AgPtCl6 (C2/c) was studied in r²SCAN+rVV10, where its field gradient Vzz (Ag) equals 13.1 ×10²¹ V/m² and its field gradient's asymmetry (Ag) equals 0.04.